DFT results

formula & space group & system & method & remark & result \\
\hline
bixbyite In$_{2}$O$_{3}$ & Ia$\bar{3}$, No. 206 & (Ti$_{In}$–Vac$_{In}$) defect complex, charge -1, spin 1/2, on the In site with 6 O at a mean 2.18 Å and the In site with 6 O at a mean 2.19 Å, about C1 symmetry, nucleus: O with 3 In at 2.20 to 2.27 Å, with the most spin & HSE & this charge is never the stable one & net p spin on the atom (in its PAW sphere) 0.691 electrons \\
dissociation of adsorbed IrF$_{6}$ into adsorbed IrF$_{5}$ and F on Si-precovered Ir(111) (7.8 Si atoms per nm²) & - & surface cell area 1.03 nm² & harmonic transition-state theory on r2SCAN+rVV10//rev-vdW-DF2 & the same calculation in rev-vdW-DF2 missed its lab check on clean surfaces' barriers; the surface itself rearranges; an adsorbed state may be short-lived; it may split as it lands; may be too fast, as any rise to the separated fragments isn't counted; further bonds break past the saddle & log10 of the forward rate constant in s⁻¹ (200 °C) 12.5; log10 of the forward rate constant in s⁻¹ (300 °C) 12.5; log10 of the forward rate constant in s⁻¹ (400 °C) 12.5 \\